1. Pca2_1 Hf0.5Zr0.5O2 (001) slab in vacuum (6 cation layers), polarization along c, alternating Hf and Zr planes, 1×2 surface cell, 2 × (OH⁻ on +P, H⁺ on −P), 2 Sc on Hf sites and 1 O vacancy per 53 Å² cell, dopants in the surface cation layer on the −P side: r2SCAN+rVV10 (remark: not checked against measurements) average ECN of Sc 4.85, average bond length around scandium 2.060 Å, average net Bader charge per Sc atom 2.08 e, distance between the two closest Sc atoms 3.72 Å, smallest separation between scandium and a vacant oxygen site 2.27 Å, average change in the vectors between bonded atoms far from any dopant 0.01 Å
2. freestanding Ga2O3 membrane with (100) faces and 6 cation layers, taken from the β polymorph (C2/m), 2×1 periodicity, unpassivated, Sc substituted for Ga at 1 per 35 Å² cell in cation layer 2 from the surface, orientation indexed to a = 12.2 Å, b = 3.0 Å, c = 5.8 Å: r2SCAN+rVV10 (remark: not checked against measurements) average ECN of Sc 5.8, average bond length around scandium 2.078 Å, average net Bader charge per Sc atom 2.12 e, average change in the vectors between bonded atoms far from any dopant 0.00 Å